{"formula": "OH-terminated α-cristobalite SiO2(101) bearing 4.9 single Si–OH groups per square nanometer", "case": "surface O atom (bonded to Si, and to Ru of the adsorbate; accepting an H bond from O; 0.4 Å below the adsorbate-free surface's top heavy atom) beside the adsorbed product of the step O-H* + RuCp2 → O-Ru(C5H5)* + CpH, adsorbate coverage of 0.61 per nm²", "xc": "PBEsol ΔSCF on r²SCAN+rVV10 geometries", "remark": "its lab check passed, but had no case like this; the product may have lower forms", "core-level O 1s binding energy (from the vacuum level of the adsorbate-free surface, calibrated to one measured line) [eV]": 535.97, "core-level O 1s binding-energy shift (relative to the substrate's own line) [eV]": -1.97}
{"formula": "Si(001)-2×1 with adsorbed H on all spectator sites", "case": "band of the symmetric C-H stretch of CH3 bonded to Si (one mode per cell) at the reacting site after the step SiH3CH3(g) → SiH2CH3* + H* (at the two atoms of one dimer (bare Ge and bare Ge)), slab model with a cell area of 2.4 nm²", "xc": "DFT (PBEsol)", "remark": "not checked against measurements; the product may have lower forms", "infrared intensity (per cell, field normal to the surface) [km/mol]": 0.4}
{"formula": "a shorted capacitor of wurtzite Al0.67Sc0.33N (0001) between Pt(111) electrodes", "case": "8 cation planes thick, ordered alloy with zigzag chains of the rarer cation, at -2% biaxial strain, fcc Pt strained to fit the film, abrupt single-domain model, planes counted from the interface that the polarization points away from", "xc": "r²SCAN+rVV10", "remark": "not checked against measurements", "out-of-plane polar cation-anion offset in cation plane 1 [Å]": 0.50, "out-of-plane polar cation-anion offset in cation plane 2 [Å]": 0.58, "out-of-plane polar cation-anion offset in cation plane 3 [Å]": 0.58, "out-of-plane polar cation-anion offset in cation plane 4 [Å]": 0.58, "out-of-plane polar cation-anion offset in cation plane 5 [Å]": 0.57, "out-of-plane polar cation-anion offset in cation plane 6 [Å]": 0.57}
{"formula": "3C-SiC (space group F-43m) with 1.56% of the Si atoms replaced by P (7.6×10²⁰ cm⁻³)", "case": "periodically doped with neutral impurities, r2SCAN cell parameters from before doping, excluding SOC", "xc": "HSE06 on r²SCAN geometries", "remark": "not checked against measurements", "Fermi level above the conduction band edge (undoped host with as many electrons in jellium) [eV]": 0.436}
{"formula": "short-circuited Pt(001)/PbTiO3(001)/Pt(001) capacitor with a tetragonal P4mm film", "case": "17 cation planes thick, ending in PbO, fcc Pt strained to fit the film, abrupt single-domain model, with Ca in place of all the outermost cations at its top interface, polarized away from the top interface", "xc": "LDA on r²SCAN+rVV10 geometries", "remark": "not checked against measurements", "out-of-plane electric field in the film (negative if it opposes the polarization) [MV/cm]": -1.3}
{"formula": "hexagonal tantalum mononitride", "sg": "P-6m2", "case": "isolated 1.78 nm thick (10-10) slab, 14-atomic-layer slab, asymmetrically terminated, topmost layer Ta", "xc": "r2SCAN meta-GGA", "relaxed interlayer spacing (layers 1 and 2 from the top) [Å]": 0.869, "relaxed interlayer spacing (layers 2 and 3 from the top) [Å]": 1.672, "relaxed interlayer spacing (layers 3 and 4 from the top) [Å]": 0.856}
{"formula": "oxygen vacancy in amorphous gallium–zinc oxide (Ga:Zn atomic ratio 5:1)", "case": "174-atom model no. 4", "xc": "DD-PBE0 + transition-state theory with r²SCAN prefactors", "remark": "a learned potential made the glass; not checked against measurements", "log10 of the defect's diffusivity in cm²/s (at 100 °C, Fermi level at the conduction band minimum, with trapping at charge 0)": -52.4, "log10 of the defect's diffusivity in cm²/s (at 200 °C, Fermi level at the conduction band minimum, with trapping at charge 0)": -41.3, "log10 of the defect's diffusivity in cm²/s (at 300 °C, Fermi level at the conduction band minimum, with trapping at charge 0)": -34.0, "log10 of the defect's diffusivity in cm²/s (at 400 °C, Fermi level at the conduction band minimum, with trapping at charge 0)": -28.9}
{"formula": "H_i in low-density a-InGaZnO4 (ρ = 4.75 g/cm³)", "case": "EF at CBM, ½H2 as reference state, 168-atom structure no. 6", "xc": "HSE06 (relaxed in HSE06)", "remark": "a learned potential made the glass; not checked against measurements", "formation energy at the most stable site (charge +1) [eV]": -0.94, "formation energy at the most stable site (charge -1, counting only the hydride at -1) [eV]": 0.02}
{"formula": "clean RuAl(110) surface", "case": "surface Ru atom (bonded to H, 6 Al and 4 Ru; level with the adsorbate-free surface's top heavy atom; one of 2 alike) beside reacted SiH2Cl2 (split into ClSi (on Ru), 2 × H (on Ru) and Cl (on Al and Ru)), adsorbate coverage of 1.00 per nm²", "xc": "r²SCAN on r²SCAN+rVV10 geometries", "remark": "other products may be lower", "Bader charge of Ru (ground state) [e]": -1.63, "Bader charge of Ru (with the core hole, counting its charge) [e]": -1.49}
{"formula": "pristine anatase TiO2(101)", "case": "ordered monolayer of the sulfonic acid C18H38O3S (R-SO3H → RSO3* + H*, R = octadecyl, H* on a surface anion), 2-molecule cell, 5.17 molecules/nm²", "xc": "rev-vdW-DF2", "remark": "this kind of calculation missed its lab check; such changes were mostly too negative", "change in work function on coating (the step in the vacuum level, with no band bending) [eV]": -0.88}
{"formula": "all-amorphous Al2O3-on-SiO2 stack", "case": "Si atom (bonded to 3 O at 1.64 to 1.73 Å and 1 Al at 2.43 Å; 3.1 Å from the defect's centre; 0.4 Å into the amorphous Al2O3 from the interface) at an O vacancy with added H (charge -1; 1.2 Å into the amorphous Al2O3 from the interface) in a stack", "xc": "HSE06 hybrid DFT", "remark": "one small model of the interface; atoms move off their sites", "intrinsic-atomic-orbital (IAO) charge of Si (ground state) [e]": 1.18}
{"formula": "HfCp(NMe2)3 adsorbed on bare β-Mo2N(001)", "case": "coverage 0.69 per nm², intact", "xc": "vdW-DF2", "remark": "the same calculation in r2SCAN+rVV10 missed its lab check; the surface is metastable, as it has a lower form", "adsorption energy (negative if bound) [eV]": -1.60}
{"formula": "gas-phase dissociative ionization e⁻ + InMe3(NHMe2) → InMe2(NHMe2)⁺ + CH3 + 2 e⁻", "xc": "r²SCAN-D4//ωB97X-D3(BJ)", "remark": "not checked against measurements", "thermochemical threshold energy at 0 K [eV]": 7.56}
{"formula": "the reaction MoF5(g) + 13/12 Si3H8(g) → MoSi2(s) + 5/4 SiF4(g) + 13/3 H2(g)", "xc": "optB88-vdW//rev-vdW-DF2", "remark": "this method missed its lab check, putting depositions too far uphill", "electronic reaction energy [eV]": -7.25, "reaction free energy with each gas at 1 bar (200 °C) [eV]": -8.65, "reaction free energy with each gas at 1 bar (300 °C) [eV]": -8.91, "reaction free energy with each gas at 1 bar (400 °C) [eV]": -9.18}
{"formula": "adsorbed layer of B atoms on Ir(211)", "case": "periodic surface cell of 1.09 square nanometres", "xc": "rev-vdW-DF2", "remark": "the surface itself rearranges; lies above a mixture of thinner and denser layers in rev-vdW-DF2", "mean formation energy per adsorbate (14.6 per nm², against BH3(g) and H2(g)) [eV]": -1.39, "mean formation energy per adsorbate (16.4 per nm², against BH3(g) and H2(g)) [eV]": -1.37, "mean formation energy per adsorbate (21.9 per nm², against BH3(g) and H2(g)) [eV]": -1.26}
{"formula": "Cu2O(100) with 5.6 bridging OH per nm² (a model of copper's native oxide)", "case": "reaction O-H* + Ru(EtCp)(dmpd) → O-Ru(dmpd)* + EtCpH (Ru(EtCp)(dmpd) = (2,4-dimethylpentadienyl)(ethylcyclopentadienyl)ruthenium), 1.43 nm² cell, gas at 10 Pa", "xc": "transition-state theory on r²SCAN+rVV10", "remark": "this method missed its lab check on sticking probabilities; a higher saddle may lie on the way; crowded by its periodic images; with estimated vibrations", "log10 of the prefactor of the reaction from the adsorbed state in s⁻¹ (250 °C)": 12.1, "log10 of the rate constant of the reaction from the adsorbed state in s⁻¹ (250 °C)": -4.6}
{"formula": "V_O defect in the interface region of HfO2 on Si(001)", "case": "d = 6.5 Å into a-HfO2 from interface #1, Si(001) (upper face)/HfO2, site CN = 3 (to Hf)", "xc": "HSE06 hybrid DFT", "remark": "one site in one model; one charge is only metastable; this method missed its lab check", "vertical level above valence band of Si (charge 0 to +1) [eV]": 0.44, "relaxation energy after the vertical transition (charge 0 to +1) [eV]": 0.92, "mass-weighted displacement ΔQ between the charge states (+1/0) [amu^½ Å]": 4.0}
{"formula": "hexagonal aluminium nitride", "sg": "P63mc", "case": "(11-20) IDB*, with a periodicity of 30 Å", "xc": "HSE06 on r²SCAN geometries", "remark": "not checked against measurements", "theoretical band gap narrowing [eV]": 0.099, "valence band edge relative to the perfect crystal's [eV]": 0.091, "conduction band edge relative to the perfect crystal's [eV]": -0.007, "theoretical band gap without the fault [eV]": 5.596}
{"formula": "the aqueous reaction H3PO4 + SiH2(OH)(SiH3) → H2O + P(O)(OH)2(OSiH2SiH3)", "case": "undissociated molecules at 1 mol/L in pure water, no explicit solvent", "xc": "PBE0-D3(BJ)/SMD//B3LYP-D4", "remark": "checked against only a few measurements", "Gibbs energy of reaction at 25 °C [kJ/mol]": 2.1}
{"formula": "gaseous TiH2F", "case": "name: fluorodihydridotitanium", "xc": "ωB97X-D3(BJ)", "zero-point energy [eV]": 0.340}
{"formula": "amorphous In-Ga-Zn-O (In:Ga:Zn = 1:3:2)", "case": "O atom (bonded to 1 In, 1 Ga and 2 Zn; to 1 In, 1 Ga and 1 Zn without the defect; 3.08 Å from the defect) at an O vacancy (charge 0; the missing O was bonded to 1 In and 2 Ga; nearest metals Ga at 1.5 Å, Ga at 1.6 Å, In at 2.7 Å, Zn at 3.3 Å and In at 3.5 Å)", "xc": "HSE06 on r²SCAN geometries", "remark": "such values missed their lab check; a learned potential made the glass", "quadrupole coupling C_Q of ¹⁷O [MHz]": -3.04}
{"formula": "an O vacancy with added S near the interface of amorphous HfO2 on amorphous In2O3", "case": "0.6 Å into the amorphous In2O3 from interface 1", "xc": "TASK", "remark": "one site in one model; a metastable level in HSE06; the glass itself may hold the carrier; the passivant doesn't stay bonded at the defect; includes a wider rearrangement of the stack; the same calculation in HSE06 missed its lab check", "transition level above valence band of amorphous In2O3 (+4/+3) [eV]": 1.97}
{"formula": "Si–Ge bond oxidation in Si(GeH3)2F-GeH3 (SiGe cluster model) by aqueous H2O2", "case": "3 more waters included explicitly, 1 mol dm⁻³ etchant, oxidation proceeds stepwise", "xc": "LC-ωPBE-D3(BJ)/SMD//B3LYP-D4", "remark": "this method missed its lab check", "Gibbs energy of the reactant complex relative to the separated reactants (25 °C) [kJ/mol]": 28.5, "Gibbs energy of the intermediate relative to the separated reactants (adduct, 25 °C) [kJ/mol]": 56.5, "Gibbs energy of the second transition state relative to the separated reactants (Ge-O forms, Si-Ge breaks and O-O breaks, 25 °C) [kJ/mol]": 108.3, "Gibbs energy of the product complex relative to the separated reactants (25 °C) [kJ/mol]": -415.6}
{"formula": "reaction Al(N(CH3)2)Br2* → AlBr2* + N(CH3)2* on Al/Sc-terminated Al3Sc(111)", "xc": "harmonic transition-state theory on optB88-vdW//rev-vdW-DF2", "remark": "the same calculation in rev-vdW-DF2 missed its lab check on barriers", "log10 of the forward rate constant in s⁻¹ (200 °C)": 5.2, "log10 of the forward rate constant in s⁻¹ (300 °C)": 6.7, "log10 of the forward rate constant in s⁻¹ (400 °C)": 7.8, "log10 of the backward rate constant in s⁻¹ (300 °C, per site at unit coverages)": 8.7, "log10 of the reaction probability per collision from the gas (300 °C)": 0.0}
{"formula": "gas-phase oxidative addition CoCp(CO) + HCl → CoHCpCl(CO)", "xc": "collision-limit rate theory on PW6B95-D3(BJ)//ωB97X-D3(BJ)", "remark": "the same calculation in ωB97M-V missed its lab check on rates; no saddle was found, and the real rate may be far lower; a species has a lower, rearranged form; one step's saddle wasn't found in DFT; needs a change of spin, so may be far slower; may be far slower at low pressure", "log10 of an upper bound on the rate constant in cm³ molecule⁻¹ s⁻¹ (100 °C, singlet path, high-pressure limit)": -9.6, "log10 of an upper bound on the rate constant in cm³ molecule⁻¹ s⁻¹ (200 °C, singlet path, high-pressure limit)": -10.1, "log10 of an upper bound on the rate constant in cm³ molecule⁻¹ s⁻¹ (300 °C, singlet path, high-pressure limit)": -10.7, "log10 of an upper bound on the rate constant in cm³ molecule⁻¹ s⁻¹ (400 °C, singlet path, high-pressure limit)": -11.1}
{"formula": "Ti3AlC(001)/a-HfO2/Ti3AlC(001) MIM structure", "case": "O atom (bonded to 1 Si at 1.65 Å and 2 Hf at 2.04 to 2.15 Å; bonded to the added Si; 4.6 Å into the amorphous HfO2 from the electrode's outer plane) at Si on Hf's site (3.2 Å into the amorphous HfO2 from the electrode's outer plane) in a stack", "xc": "LAK ΔSCF on r²SCAN geometries", "remark": "atoms' shifts narrowly missed their lab check; one small model of the interface; the stack's own moments are left out; the shift's zero is unsure by a few tenths of an eV", "core-level O 1s binding-energy shift (relative to the mean line 3 to 5.5 Å from the metal in the amorphous HfO2 without the defect) [eV]": 1.24}
{"formula": "the aqueous cleavage of the Ge-Ge bond of Ge(GeH3)(SiH3)(OH)-GeH3 (a cluster model of SiGe) by HF", "case": "3 further explicit waters, etchant at 1 mol/L, direct path with no adduct", "xc": "r²SCAN-D4/SMD//B3LYP-D4", "remark": "this method missed its lab check", "Gibbs energy of the reactant complex relative to the separated reactants (25 °C) [kJ/mol]": 14.8, "Gibbs energy of the transition state relative to the separated reactants (Ge-F forms, Ge-Ge breaks and 2 H transfers, 25 °C) [kJ/mol]": 126.4, "Gibbs energy of the product complex relative to the separated reactants (25 °C) [kJ/mol]": 11.6}
{"formula": "cubic elemental silver", "sg": "Fm-3m", "case": "(100) cleavage, cleaved between atomic layers spaced 2.05 Å apart", "xc": "r2SCAN meta-GGA", "rigid separation energy (at a rigid opening of 0.15 Å) [J/m²]": 0.054, "rigid separation energy (at a rigid opening of 0.3 Å) [J/m²]": 0.185, "rigid separation energy (at a rigid opening of 0.45 Å) [J/m²]": 0.356, "rigid separation energy (at a rigid opening of 0.6 Å) [J/m²]": 0.543, "rigid separation energy (at a rigid opening of 0.8 Å) [J/m²]": 0.789, "rigid separation energy (at a rigid opening of 1.05 Å) [J/m²]": 1.065}
{"formula": "gas-phase BClI fragmenting into BI and atomic chlorine", "xc": "PBE0-D3(BJ)//ωB97X-D3(BJ)", "remark": "not checked against measurements", "bond dissociation energy at 0 K [eV]": 4.00}
{"formula": "one W atom on free-standing monolayer 1H-WSe2 with a vacancy of one W and all its six Se neighbours", "case": "at its final position after adsorption", "xc": "r²SCAN+rVV10", "Bader charge of W [e]": 0.73, "Hirshfeld moment of W [μB]": 0.00, "net spin moment [μB]": 0, "shortest W-Se distance [Å]": 2.59, "shortest W-W distance [Å]": 2.94}
{"formula": "clean (0001) facet of Ru", "case": "reaction [C4H7O2]* + Hf(NMe2)4 → NMe2* + [C4H7O2]Hf(NMe2)3* (Hf(NMe2)4 = tetrakis(dimethylamido)hafnium) at a full inhibitor layer of butanoic acid (bound by nPrCOOH → C4H7O2* + ½ H2; 6.3 per nm²), less one molecule per cell,, 1.57 nm² surface unit cell, gas-phase pressure of 10 Pa", "xc": "transition-state theory on optB88-vdW//r²SCAN+rVV10", "remark": "not checked against measurements; from a constrained structure, not a true saddle; with estimated vibrations", "log10 of the rate constant of the reaction from the adsorbed state in s⁻¹ (250 °C)": -48.0}
{"formula": "ZrO2 in the antipolar Pbca structure with a cation-site Ti doping level of 6.25%", "case": "in-plane lattice fixed to the polar phase's (001) plane at +2% biaxial strain, most stable orientation of this phase, one Zr30Ti2O64 special quasirandom structure", "xc": "r2SCAN meta-GGA", "remark": "not checked against measurements", "shortest edge of the pseudocubic cell [Å]": 4.939, "middle edge of the pseudocubic cell [Å]": 5.154, "longest edge of the pseudocubic cell [Å]": 5.394}